Calculated properties

According to LAK + Landauer transport, the Ti dopant at a symmetric tilt grain boundary in bcc Mo (Σ17, boundary plane (530), rotation axis [001]) (substitutional solute on the Mo site, 1.15 atoms nm⁻²) (remark: the same calculation in r2SCAN missed its lab check on pure metals' clean boundaries; the solute hardly binds there; the solute's site lies off the boundary plane; may not be converged) has a specific resistance added to the clean boundary's of 0.065 fΩ m², a specific resistance of 1.00 fΩ m², a mean electron reflection probability of 53.6 % and a Landauer conductance per area of 0.5354 ×10¹⁵ S/m².
At the PBEsol + Landauer transport level, interstitial N at the Σ5 (310)[001] symmetric tilt grain boundary in θ-CuAl2 (1.1 solute atoms per nm²) (remark: the same calculation in r2SCAN missed its lab check on pure metals' clean boundaries; may include another fault beside the boundary; may not be converged) shows a specific resistance added to the clean boundary's of 0.202 fΩ m², a specific resistance of 0.650 fΩ m², a mean electron reflection probability of 38.3 % and a Landauer conductance per area of 0.5901 ×10¹⁵ S/m².
According to PBEsol + Landauer transport, O at the Σ9 (114)[1-10] symmetric tilt grain boundary in fcc Ir (substituting for Ir, 3.19 solute atoms per nm²) (remark: the same calculation in r2SCAN missed its lab check on pure metals' clean boundaries; a lower structure may exist; may not be converged) has a specific resistance added to the clean boundary's of 0.145 fΩ m², a specific resistance of 0.688 fΩ m², a mean electron reflection probability of 58.7 % and a Landauer conductance per area of 0.8530 ×10¹⁵ S/m².
At the r2SCAN + Landauer transport level, Al at the Σ3 (112)[1-10] symmetric tilt grain boundary (coherent twin) in bcc W (substituting for W, 8.13 solute atoms per nm²) (remark: this method missed its lab check on pure metals' clean boundaries; may not be converged) shows a specific resistance added to the clean boundary's of 0.799 fΩ m², a specific resistance of 1.79 fΩ m², a mean electron reflection probability of 60.1 % and a Landauer conductance per area of 0.3347 ×10¹⁵ S/m².